HgZnSTe (I212121), neutral Zn vacancy, 32-atom cell by HSE06 -> largest host-atom relaxation distance 0.650 angstrom
Sn₂FeLiO₆ (C2/c), (001) surface plane, film thickness 11.0 Å by r2SCAN (remark: not the ground state; doubtful: the result may have an error that comes from the set-up or the analysis) -> highest spin magnetic moment among all atomic sites 3.986 Bohr magnetons
Al₂BaTe₄ (P4/nbm), (100) surface plane, film thickness 4.2 Å by LDA -> calculated minimum direct band gap 2.007 eV
Co₂Sc₅ (C2/c), (001) surface plane, film thickness 9.5 Å by r2SCAN -> vacuum work function 3.34 eV
LiH₂N, substitutional Ni impurity at the Li site (NiLi) in a sheet, 8.33% Ni doping by HSE06 -> calculated maximum bandgap in the neighbourhood of the Fermi energy 3.433 eV, calculated electronic gap between occupied and empty levels 3.433 eV, total spin moment per cell 1 Bohr magnetons, highest spin magnetic moment among all atomic sites 0.980 Bohr magnetons
MnAl6 (Cmcm), Ge substituting for Mn, 1 in 6 by PBEsol -> ΔE_sub 2.75 eV
CuNi (C2/m), (001) surface plane, film thickness 12.7 Å by PET-OMat-S (machine-learned potential) -> surface energy σ 1.96 J/m²
Zn₇S₄Se₃ (R3), neutral vacant S site (VS) (site 2 of 2), relative to the pure elements, supercell of 28 atoms by PET-MAD-S 1.6 (machine-learned potential) -> formation energy E_f 4.06 eV